DFT-r2SCAN predicts that the (001) LaRhGe surface (P4/nmm, #129) has a work function Φ of 2.22 eV.

DFT-r2SCAN predicts that ThPt2Zn4 (P42/mnm, #136) has an enthalpy of formation of -0.73 eV atom⁻¹.

r²SCAN+rVV10 predicts that ZnAsS3 (C2/m) has a crystal density of 3.78 g/cm3, a ΔE vs. competing phases of 159 meV atom⁻¹ and an E_coh of 3.11 eV atom⁻¹.

DFT-r2SCAN predicts that the (001) Ta2MoC3 surface (Immm, #71) has an E_surf of 1.49 J m⁻².